optB88-vdW//rev-vdW-DF2 run on reaction Ru(tmm)(CO)2* → Ru(tmm)(CO)* + CO* on Ru(10-15), tmm: trimethylenemethane (remark: the same calculation in rev-vdW-DF2 missed its lab check) finished: activation energy from the adsorbed reactant = 0.12 eV